First-principles data

PET-OMAD-S+D3(BJ) (machine-learned potential) gives LaYO$_3$ (lanthanum yttrium oxide) (P3m1, trigonal) a volume of 14.5 Å^3/atom.

DFT-PBEsol gives the (11$\bar{2}$0) facet of CaPbS$_2$ (R$\bar{3}$m, rhombohedral) (6.1 Å thick) a theoretical lowest direct bandgap of 0.336 eV.